First-principles data

With r²SCAN+rVV10 shifted to the HSE06 gap, we obtain for SnSO4 (space group P-1) an optical absorption edge at 1 μm⁻¹ (direct transitions only) of 5.29 eV, a calculated excess of the optical onset over the energy gap of 0.40 eV, an optical absorption edge at 10 μm⁻¹ (direct transitions only) of 5.52 eV, a direct optical absorption coefficient α at λ = 589 nm of 0.00 per μm and an ideal solar cell efficiency for a 0.5 μm thick absorber with direct absorption only of 0.0 %. Calculations on SrDy2CuO5 (space group Pnma, #62) with r²SCAN shifted to the HSE06 gap (remark: 4f levels left out) yield an optical absorption edge at 1 μm⁻¹ (direct transitions only) of 3.85 eV, a calculated excess of the optical onset over the energy gap of 0.00 eV, an optical absorption edge at 10 μm⁻¹ (direct transitions only) of 3.89 eV, a direct optical absorption coefficient α at λ = 589 nm of 0.00 per μm and an ideal solar cell efficiency for a 0.5 μm thick absorber with direct absorption only of 0.2 %. Calculations on Li2SrPbCl6 (space group R3) with r²SCAN shifted to the HSE06 gap + SOC yield an optical absorption edge at 1 μm⁻¹ (direct transitions only) of 4.36 eV, a calculated excess of the optical onset over the energy gap of 0.00 eV, an optical absorption edge at 10 μm⁻¹ (direct transitions only) of 4.53 eV, a direct optical absorption coefficient α at λ = 589 nm of 0.00 per μm and an ideal solar cell efficiency for a 0.5 μm thick absorber with direct absorption only of 0.0 %. With r²SCAN shifted to the HSE06 gap, we obtain for Pr4B4O11F2 (space group C2/c, #15) (remark: 4f levels left out) an optical absorption edge at 1 μm⁻¹ (direct transitions only) of 6.88 eV, a calculated excess of the optical onset over the energy gap of 0.11 eV, an optical absorption edge at 10 μm⁻¹ (direct transitions only) of 7.41 eV, a direct optical absorption coefficient α at λ = 589 nm of 0.00 per μm and an ideal solar cell efficiency for a 0.5 μm thick absorber with direct absorption only of 0.0 %. With r²SCAN+rVV10 shifted to the HSE06 gap, we obtain for C24H18N4O6PdS2 (space group P-1, #2) an optical absorption edge at 1 μm⁻¹ (direct transitions only) of 4.29 eV, a calculated excess of the optical onset over the energy gap of 0.00 eV, an optical absorption edge at 10 μm⁻¹ (direct transitions only) of 4.95 eV, a direct optical absorption coefficient α at λ = 589 nm of 0.00 per μm and an ideal solar cell efficiency for a 0.5 μm thick absorber with direct absorption only of 0.0 %. With r²SCAN shifted to the HSE06 gap, we obtain for NH4AlBP2O8(OH) (space group P21/c, #14) an optical absorption edge at 1 μm⁻¹ (direct transitions only) of 8.43 eV, a calculated excess of the optical onset over the energy gap of 1.13 eV, an optical absorption edge at 10 μm⁻¹ (direct transitions only) of 9.21 eV, a direct optical absorption coefficient α at λ = 589 nm of 0.00 per μm and an ideal solar cell efficiency for a 0.5 μm thick absorber with direct absorption only of 0.0 %. With r²SCAN+rVV10 shifted to the HSE06 gap, we obtain for Cs2NpBr4F2 (space group C2/m, #12) an optical absorption edge at 1 μm⁻¹ (direct transitions only) of 3.33 eV, a calculated excess of the optical onset over the energy gap of 0.16 eV, an optical absorption edge at 10 μm⁻¹ (direct transitions only) of 5.62 eV, a direct optical absorption coefficient α at λ = 589 nm of 0.00 per μm and an ideal solar cell efficiency for a 0.5 μm thick absorber with direct absorption only of 0.5 %. With r²SCAN+rVV10 shifted to the HSE06 gap, we obtain for Cs3Nd2BiSe6 (space group C2/m, #12) (remark: 4f levels left out) an optical absorption edge at 1 μm⁻¹ (direct transitions only) of 3.24 eV, a calculated excess of the optical onset over the energy gap of 0.31 eV, an optical absorption edge at 10 μm⁻¹ (direct transitions only) of 3.42 eV, a direct optical absorption coefficient α at λ = 589 nm of 0.00 per μm and an ideal solar cell efficiency for a 0.5 μm thick absorber with direct absorption only of 2.3 %. Calculations on PbGe4O9 (space group C2, #5) with r²SCAN shifted to the HSE06 gap + SOC yield an optical absorption edge at 1 μm⁻¹ (direct transitions only) of 5.02 eV, a calculated excess of the optical onset over the energy gap of 0.10 eV, an optical absorption edge at 10 μm⁻¹ (direct transitions only) of 5.24 eV, a direct optical absorption coefficient α at λ = 589 nm of 0.00 per μm and an ideal solar cell efficiency for a 0.5 μm thick absorber with direct absorption only of 0.0 %. With r²SCAN+rVV10 shifted to the HSE06 gap, we obtain for NaCaNpCl6 (space group P-31c, #163) an optical absorption edge at 1 μm⁻¹ (direct transitions only) of 4.89 eV, a calculated excess of the optical onset over the energy gap of 0.95 eV, an optical absorption edge at 10 μm⁻¹ (direct transitions only) of 5.10 eV, a direct optical absorption coefficient α at λ = 589 nm of 0.00 per μm and an ideal solar cell efficiency for a 0.5 μm thick absorber with direct absorption only of 0.0 %. Calculations on Sr2GdBiO6 (space group P21/c, #14) with r²SCAN shifted to the HSE06 gap yield an optical absorption edge at 1 μm⁻¹ (direct transitions only) of 4.02 eV, a calculated excess of the optical onset over the energy gap of 0.43 eV, an optical absorption edge at 10 μm⁻¹ (direct transitions only) of 4.25 eV, a direct optical absorption coefficient α at λ = 589 nm of 0.00 per μm and an ideal solar cell efficiency for a 0.5 μm thick absorber with direct absorption only of 0.0 %. With r²SCAN shifted to the HSE06 gap, we obtain for LaYO2Se (space group P21/m, #11) an optical absorption edge at 1 μm⁻¹ (direct transitions only) of 3.87 eV, a calculated excess of the optical onset over the energy gap of 0.47 eV, an optical absorption edge at 10 μm⁻¹ (direct transitions only) of 4.31 eV, a direct optical absorption coefficient α at λ = 589 nm of 0.00 per μm and an ideal solar cell efficiency for a 0.5 μm thick absorber with direct absorption only of 0.2 %. Calculations on OsO4 (space group C2/c, #15) with r²SCAN+rVV10 shifted to the HSE06 gap yield an optical absorption edge at 1 μm⁻¹ (direct transitions only) of 4.70 eV, a calculated excess of the optical onset over the energy gap of 0.08 eV, an optical absorption edge at 10 μm⁻¹ (direct transitions only) of 4.78 eV, a direct optical absorption coefficient α at λ = 589 nm of 0.00 per μm and an ideal solar cell efficiency for a 0.5 μm thick absorber with direct absorption only of 0.0 %. With r²SCAN+U+rVV10 shifted to the HSE06 gap, we obtain for Mg3MnCl8 (space group R-3m) an optical absorption edge at 1 μm⁻¹ (direct transitions only) of 6.35 eV, a calculated excess of the optical onset over the energy gap of 0.94 eV, an optical absorption edge at 10 μm⁻¹ (direct transitions only) of 7.20 eV, a direct optical absorption coefficient α at λ = 589 nm of 0.00 per μm and an ideal solar cell efficiency for a 0.5 μm thick absorber with direct absorption only of 0.0 %. Calculations on Ca6N3H2Br (space group P-3m1, #164) with r²SCAN shifted to the HSE06 gap yield an optical absorption edge at 1 μm⁻¹ (direct transitions only) of 3.32 eV, a calculated excess of the optical onset over the energy gap of 0.21 eV, an optical absorption edge at 10 μm⁻¹ (direct transitions only) of 3.63 eV, a direct optical absorption coefficient α at λ = 589 nm of 0.00 per μm and an ideal solar cell efficiency for a 0.5 μm thick absorber with direct absorption only of 2.1 %. With r²SCAN+U+rVV10 shifted to the HSE06 gap, we obtain for C2H7MnO8P (space group P21/c) an optical absorption edge at 1 μm⁻¹ (direct transitions only) of 5.49 eV, a calculated excess of the optical onset over the energy gap of 0.04 eV, an optical absorption edge at 10 μm⁻¹ (direct transitions only) of 6.78 eV, a direct optical absorption coefficient α at λ = 589 nm of 0.00 per μm and an ideal solar cell efficiency for a 0.5 μm thick absorber with direct absorption only of 0.0 %. Calculations on CsPbGaF6 (space group P312) with r²SCAN shifted to the HSE06 gap + SOC yield an optical absorption edge at 1 μm⁻¹ (direct transitions only) of 5.76 eV, a calculated excess of the optical onset over the energy gap of 0.27 eV, an optical absorption edge at 10 μm⁻¹ (direct transitions only) of 5.78 eV, a direct optical absorption coefficient α at λ = 589 nm of 0.00 per μm and an ideal solar cell efficiency for a 0.5 μm thick absorber with direct absorption only of 0.0 %. Calculations on NaAlSe2 (space group I4/mcm, #140) with r²SCAN shifted to the HSE06 gap yield an optical absorption edge at 1 μm⁻¹ (direct transitions only) of 3.53 eV, a calculated excess of the optical onset over the energy gap of 0.32 eV, an optical absorption edge at 10 μm⁻¹ (direct transitions only) of 4.36 eV, a direct optical absorption coefficient α at λ = 589 nm of 0.00 per μm and an ideal solar cell efficiency for a 0.5 μm thick absorber with direct absorption only of 1.0 %. With r²SCAN+rVV10 shifted to the HSE06 gap, we obtain for RbSCN (space group Pnma, #62) an optical absorption edge at 1 μm⁻¹ (direct transitions only) of 5.70 eV, a calculated excess of the optical onset over the energy gap of 0.51 eV, an optical absorption edge at 10 μm⁻¹ (direct transitions only) of 6.03 eV, a direct optical absorption coefficient α at λ = 589 nm of 0.00 per μm and an ideal solar cell efficiency for a 0.5 μm thick absorber with direct absorption only of 0.0 %. Calculations on Ba3Sc2TeO9 (space group P63mc) with r²SCAN shifted to the HSE06 gap yield an optical absorption edge at 1 μm⁻¹ (direct transitions only) of 5.55 eV, a calculated excess of the optical onset over the energy gap of 0.58 eV, an optical absorption edge at 10 μm⁻¹ (direct transitions only) of 5.95 eV, a direct optical absorption coefficient α at λ = 589 nm of 0.00 per μm and an ideal solar cell efficiency for a 0.5 μm thick absorber with direct absorption only of 0.0 %. With r²SCAN shifted to the HSE06 gap, we obtain for KBi4F13 (space group I-4, #82) an optical absorption edge at 1 μm⁻¹ (direct transitions only) of 6.81 eV, a calculated excess of the optical onset over the energy gap of 0.21 eV, an optical absorption edge at 10 μm⁻¹ (direct transitions only) of 7.01 eV, a direct optical absorption coefficient α at λ = 589 nm of 0.00 per μm and an ideal solar cell efficiency for a 0.5 μm thick absorber with direct absorption only of 0.0 %. With r²SCAN+rVV10 shifted to the HSE06 gap, we obtain for La2TeS2 (space group Immm, #71) an optical absorption edge at 1 μm⁻¹ (direct transitions only) of 3.12 eV, a calculated excess of the optical onset over the energy gap of 0.39 eV, an optical absorption edge at 10 μm⁻¹ (direct transitions only) of 3.22 eV, a direct optical absorption coefficient α at λ = 589 nm of 0.00 per μm and an ideal solar cell efficiency for a 0.5 μm thick absorber with direct absorption only of 3.0 %. With r²SCAN+U shifted to the HSE06 gap, we obtain for ZnNiTe3O8 (space group C2, #5) an optical absorption edge at 1 μm⁻¹ (direct transitions only) of 4.62 eV, a calculated excess of the optical onset over the energy gap of 0.13 eV, an optical absorption edge at 10 μm⁻¹ (direct transitions only) of 4.80 eV, a direct optical absorption coefficient α at λ = 589 nm of 0.00 per μm and an ideal solar cell efficiency for a 0.5 μm thick absorber with direct absorption only of 0.0 %. With r²SCAN+rVV10 shifted to the HSE06 gap, we obtain for C4H4N4O2Zn (space group P21/c) an optical absorption edge at 1 μm⁻¹ (direct transitions only) of 6.92 eV, a calculated excess of the optical onset over the energy gap of 0.30 eV, an optical absorption edge at 10 μm⁻¹ (direct transitions only) of 7.14 eV, a direct optical absorption coefficient α at λ = 589 nm of 0.00 per μm and an ideal solar cell efficiency for a 0.5 μm thick absorber with direct absorption only of 0.0 %. With r²SCAN shifted to the HSE06 gap, we obtain for CsAgC2 (space group P42/mmc, #131) an optical absorption edge at 1 μm⁻¹ (direct transitions only) of 3.54 eV, a calculated excess of the optical onset over the energy gap of 0.07 eV, an optical absorption edge at 10 μm⁻¹ (direct transitions only) of 3.96 eV, a direct optical absorption coefficient α at λ = 589 nm of 0.00 per μm and an ideal solar cell efficiency for a 0.5 μm thick absorber with direct absorption only of 1.1 %. With r²SCAN+U shifted to the HSE06 gap, we obtain for HgZnNiF6 (space group P-31c) an optical absorption edge at 1 μm⁻¹ (direct transitions only) of 4.53 eV, a calculated excess of the optical onset over the energy gap of 0.91 eV, an optical absorption edge at 10 μm⁻¹ (direct transitions only) of 5.29 eV, a direct optical absorption coefficient α at λ = 589 nm of 0.00 per μm and an ideal solar cell efficiency for a 0.5 μm thick absorber with direct absorption only of 0.0 %. Calculations on CsCdBr2F (space group P4/mmm, #123) with r²SCAN+rVV10 shifted to the HSE06 gap yield an optical absorption edge at 1 μm⁻¹ (direct transitions only) of 3.43 eV, a calculated excess of the optical onset over the energy gap of 0.59 eV, an optical absorption edge at 10 μm⁻¹ (direct transitions only) of 5.00 eV, a direct optical absorption coefficient α at λ = 589 nm of 0.00 per μm and an ideal solar cell efficiency for a 0.5 μm thick absorber with direct absorption only of 1.2 %. With r²SCAN+U shifted to the HSE06 gap, we obtain for Fr2NiF5 (space group P4/mmm) an optical absorption edge at 1 μm⁻¹ (direct transitions only) of 4.18 eV, a calculated excess of the optical onset over the energy gap of 0.56 eV, an optical absorption edge at 10 μm⁻¹ (direct transitions only) of 5.13 eV, a direct optical absorption coefficient α at λ = 589 nm of 0.00 per μm and an ideal solar cell efficiency for a 0.5 μm thick absorber with direct absorption only of 0.0 %. Calculations on Dy2O2S (space group P-3m1, #164) with r²SCAN shifted to the HSE06 gap (remark: 4f levels left out) yield an optical absorption edge at 1 μm⁻¹ (direct transitions only) of 4.79 eV, a calculated excess of the optical onset over the energy gap of 0.70 eV, an optical absorption edge at 10 μm⁻¹ (direct transitions only) of 5.50 eV, a direct optical absorption coefficient α at λ = 589 nm of 0.00 per μm and an ideal solar cell efficiency for a 0.5 μm thick absorber with direct absorption only of 0.0 %. With r²SCAN+U shifted to the HSE06 gap, we obtain for KMgUCl6 (space group P-31c, #163) an optical absorption edge at 1 μm⁻¹ (direct transitions only) of 3.27 eV, a calculated excess of the optical onset over the energy gap of 0.00 eV, an optical absorption edge at 10 μm⁻¹ (direct transitions only) of 3.60 eV, a direct optical absorption coefficient α at λ = 589 nm of 0.00 per μm and an ideal solar cell efficiency for a 0.5 μm thick absorber with direct absorption only of 2.4 %. Calculations on BaMnWO6 (space group P312, #149) with r²SCAN+U shifted to the HSE06 gap yield an optical absorption edge at 1 μm⁻¹ (direct transitions only) of 3.75 eV, a calculated excess of the optical onset over the energy gap of 0.10 eV, an optical absorption edge at 10 μm⁻¹ (direct transitions only) of 4.09 eV, a direct optical absorption coefficient α at λ = 589 nm of 0.00 per μm and an ideal solar cell efficiency for a 0.5 μm thick absorber with direct absorption only of 0.4 %. Calculations on RbLaBe2F8 (space group R-3, #148) with r²SCAN shifted to the HSE06 gap yield an optical absorption edge at 1 μm⁻¹ (direct transitions only) of 9.05 eV, a calculated excess of the optical onset over the energy gap of 0.18 eV, an optical absorption edge at 10 μm⁻¹ (direct transitions only) of 10.53 eV, a direct optical absorption coefficient α at λ = 589 nm of 0.00 per μm and an ideal solar cell efficiency for a 0.5 μm thick absorber with direct absorption only of 0.0 %.